With r2SCAN, we obtain for a Zn atom (bonded to 4 O; 2.94 Å from the defect) at an O vacancy with one H 2.9 Å away (charge -1; as H on metal; the missing O was bonded to 1 Ga and 3 Zn; the metals nearest to the vacant site are Zn at 1.7 Å, Ga at 1.7 Å, Zn at 1.7 Å, Zn at 2.6 Å and Zn at 2.9 Å) in a-InGaZnO (In:Ga:Zn = 1:3:6) (remark: not checked against measurements; a learned potential made the glass; metals trap two of the electrons, and in HSE06 such forms are almost never as stable as charge +1; without the cell's charged background, about 0.2 eV higher per unit of positive charge; with the core hole its sign may differ) an initial-state zinc 1s core-electron binding energy minus its mean value in the film without defects of -0.10 eV and a defect-induced initial-state shift in the Zn 1s binding energy of the same atom of -0.03 eV.
With RPBE//r²SCAN+rVV10, we obtain for the etch step *Ga + *NH2 + HF(g) + H2O(g) → *Ga-F + H2O(g) + NH3(g) (HF turning NH2 into NH3, with H2O as the proton's relay) on GaN(0001) with 75% of the surface Ga atoms terminated by NH2 and 25% by NH3 (surface unit cell of 1.05 nm²) (remark: not checked against measurements; includes a rearrangement after desorption; the polar slab has an unscreened field) an energy to desorb both gaseous products of -2.63 eV.
With r²SCAN with HSE06 band edges, we obtain for Ru at the Zn position (Ru_{Zn}) in cubic magnesium zinc selenide MgZn7Se8 (F-43m, No. 216) (ordered alloy, 4b site with 4 Se nearest neighbors at an average distance of 2.47 Å, under the growth conditions most favorable for the defect, Δμ_Ru = 0 eV and Δμ_Zn = -0.92 eV relative to the elemental phases) (remark: not checked against measurements) a defect formation energy ΔHD,q (q = +2, EF = EV) of 0.72 eV, a defect formation energy ΔHD,q (q = +1, EF = EV) of 1.32 eV, a defect formation energy ΔHD,q (q = 0, EF = EV) of 2.39 eV, a defect formation energy ΔHD,q (q = -1, EF = EV) of 4.25 eV and a formation energy ΔEf with the Fermi level at the center of the bandgap of 2.39 eV.
Calculations on Y,V-codoped polar orthorhombic HfO2 (Pca2₁) with 9.38% Y and 9.38% V on the cation sites (zero stress, one Hf26Y3V3O64 special quasirandom structure (SQS)) with r²SCAN+rVV10 (remark: the cell is held, and may deform if free) yield an effective phonon frequency of the polar modes of 200 cm^-1.
With HSE06, we obtain for a substitutional Au dopant (Au_{C}) in cubic C (Fd-3m, No. 227) (charge +1, spin 1, about C3v symmetry, nucleus: C with 4 C at 1.52 to 1.55 Å, 3.89 Å from the atom with the most spin, mean of 3 alike) a smallest-magnitude principal value of the ¹³C hyperfine tensor of 8.51 MHz, a ¹³C hyperfine tensor eigenvalue with the second-largest absolute value of 8.66 MHz, a ¹³C hyperfine principal value Azz (largest in magnitude) of 13.1 MHz and a part of the ¹³C hyperfine constant a_iso due to core-electron spin polarization of -1.27 MHz.
Calculations on a Zn atom (bonded to 3 O; to 4 O without the defect; 2.96 Å from the defect) at interstitial H (charge -1; as a hydroxyl; nearest metals Ga at 2.4 Å, Zn at 2.5 Å, Zn at 2.5 Å, Zn at 2.7 Å and Zn at 2.7 Å) in amorphous gallium zinc oxide with an atomic Ga:Zn ratio of 1:2 with HSE06 on r²SCAN geometries (remark: such values missed their lab check; a learned potential made the glass; metals trap two of the electrons, and in HSE06 such forms are almost never as stable as charge +1; includes a lasting rearrangement of the glass) yield a C_Q (e²qQ/h) of ⁶⁷Zn of 60.0 MHz.
Calculations on the protonolysis reaction Pt(OH)Cl(CO)2(g) + H2O(g) → Pt(OH)2(CO)2(g) + HCl(g) with CCSD(T)//ωB97X-D3(BJ) (remark: the same calculation in ωB97M-V missed its lab check on transition metals' reaction enthalpies) yield a ΔrH(298 K) of 85.7 kJ mol⁻¹.
With LAK on r²SCAN geometries, we obtain for an O atom (bonded to 2 Ga and 1 Zn; 2.89 Å from the defect) at an O vacancy (charge +2; the missing O was bonded to 2 Ga and 1 Zn; nearest metals Ga at 2.7 Å, Ga at 3.2 Å, Ga at 3.3 Å, Zn at 3.4 Å and Ga at 3.5 Å) in amorphous Ga-Zn oxide (Ga:Zn = 1:1) (remark: such values missed their lab check; a learned potential made the glass; includes a lasting rearrangement of the glass) a ¹⁷O C_Q of 4.97 MHz.